Computed values

1. Mg4La2IrRh (Amm2), Ca substituting for Mg (next to 2 Ir, 5 La, 4 Mg and 1 Rh), 1 in 12: optB88-vdW density of electronic states g(E) within roughly 0.4 eV on either side of the Fermi level 0.654 states/eV per atom
2. Mg6CuZn (I4/mmm), (100) surface, 11.0 Å film: GGA-PBEsol work function φ 3.89 eV
3. ordered Ba₀.₅Sr₀.₅ZnSn (P-3m1, #164), neutral zinc-on-tin antisite defect (Zn_Sn), 24-atom cell, chemical potentials of the pure elements: r²SCAN defect formation energy 1.52 eV
4. ordered Ga₀.₅Al₀.₅P₀.₇₅Sb₀.₂₅ (P3m1, #156), neutral antimony monovacancy (V_Sb), 32-atom cell, chemical potentials of the pure elements: r²SCAN+D4 (remark: doubtful) defect formation energy 2.21 eV
5. SrTcO3 (Imma), neutral Sr vacancy, 30-atom cell: SCAN density of electronic states g(E) within roughly 0.4 eV on either side of the Fermi level 0.604 states/eV per atom
6. Ca2ScRh7P3 (I-4m2), neutral Ca vacancy, 26-atom cell: TASK density of electronic states g(E) within roughly 0.4 eV on either side of the Fermi level 0.570 states/eV per atom
7. AlP₃Si (Pnma, #62), (100) slab, slab thickness = 5.9 Å: r²SCAN (remark: doubtful: the cells may differ in a second way, such as a distortion that only some of them made, so their differences needn't come from the stated change) E_vac − E_VBM 5.41 eV
8. BaAuIn2Si (I4mm), (100) surface, 9.2 Å film: r²SCAN density of electronic states g(E) within roughly 0.2 eV on either side of the Fermi level 0.642 states/eV per atom
9. ordered GaTe₀.₅S₀.₅ (C2/m, #12): r²SCAN+D3(BJ) V/N 26.6 Å³/atom
10. α-copper(I) tetrabromoaluminate (P-42c, #112), (101) slab, slab thickness = 5.0 Å: GGA-PBEsol E_vac − E_VBM 6.00 eV
11. hafnium diselenide (R-3m, #166), two-dimensional crystal, 1L nanosheet: SCAN+rVV10 heat of formation -1.41 eV/atom
12. La3Y2LuO9 (P3m1), neutral Y vacancy (site 2 of 2), 45-atom cell, from the pure elements: SevenNet-l3i5 (machine-learned potential) defect formation energy 11.53 eV
13. BInN₂ (I-42d, #122): GGA-PBEsol V/N 9.5 Å³/atom
14. Ba2MgMoO6 (Fm-3m): LDA V/N 12.8 Å³/atom
15. Pt₂Si₃ (P6₃/mmc, #194): SevenNet-l3i5 (machine-learned potential) V/N 16.3 Å³/atom
16. AlPt₆Sc (P4/mmm, #123): SCAN+rVV10 density of electronic states g(E) within roughly 0.4 eV on either side of the Fermi level 0.520 states/eV per atom